Crystal, Space group, Case, Method, Result
Cs2Po5, C2/m, "(001) slab, 10.6 Å thick film", vdW-DF-C09, ionization potential 3.0 eV
SrPtAl2, R-3m, "(11-20) slab, 8.6 Å thick film", PET-OMat-S (machine-learned potential), surface energy 1.0 J/m²